| Crystal | Space group | Case | Functional | Mass density [g/cm3] | Atomization energy per atom [eV/atom] | D(E_F) [per eV per atom] | measured |
|---|---|---|---|---|---|---|---|
| BaSi | Cmcm | no spin | r2SCAN | 4.35 | 3.88 | 0.239 | BaSi (Cmcm): density 4.433 g/cm³ (X-ray) |